Computed values

When SbTeO [I4/mmm, tetragonal] is calculated with DFT-r2SCAN, the enthalpy of formation is -0.5 eV atom⁻¹.
We ran DFT-HSE06 on In$_{4}$AlP$_{4}$Bi [Imm2, orthorhombic] (remark: doubtful: it includes the strain energy of another functional's geometry) and found that its enthalpy of formation is -0.3 eV atom⁻¹.
When Li3Sb [Fm-3m] is calculated with PET-MAD-S 1.6 (machine-learned potential), the enthalpy of formation is -0.7 eV atom⁻¹.
We ran DFT-r2SCAN on Zn$_{2}$SeTe [R$\bar{3}$m, rhombohedral] and found that its enthalpy of formation is -0.4 eV atom⁻¹.
We ran PET-MAD-S 1.6 (machine-learned potential) on CsAgSe [P63/mmc] and found that its enthalpy of formation is -0.8 eV atom⁻¹.
We ran DFT-HSE06 on Mg$_{3}$Cd$_{3}$Zn$_{2}$O$_{8}$ [P4mm, tetragonal] and found that its enthalpy of formation is -1.7 eV atom⁻¹.
We ran r²SCAN+D3(BJ)-ATM on Ca$_{3}$Y$_{2}$LuRh$_{6}$ [Cmmm, orthorhombic] and found that its enthalpy of formation is -0.7 eV atom⁻¹.
We ran DFT (LDA) on CaAg$_{2}$In [Fm$\bar{3}$m, cubic] (remark: doubtful: it includes the strain energy of another functional's geometry) and found that its enthalpy of formation is -0.3 eV atom⁻¹.